Simulation summary

Q: What does HSE06 give for Eu₂H₃Cl (space group P3̄m1, No. 164)?
A: The average volume per atom is 16.4 Å3/atom.

Task: estimate the PET-MAD-S 1.6 (machine-learned potential) result for BeAg₂SnS₄ (space group I4̄2m, No. 121) (remark: without LO-TO splitting).
Answer: highest-frequency Γ mode without LO–TO splitting 560 cm⁻¹

Task: estimate the HSE12 result for Lu₆O₃N₂ (space group C2/m, No. 12) ((100)-plane biaxial strain: +1.5%, cell clamped out of plane).
Answer: calculated bandgap 0.00 eV

Q: What does PBEsol give for AgGa₃AsPSe₂ (space group P2, No. 3) (P2 ordering)?
A: The energy relative to the Pmm2 ordering is -1.832 meV/atom.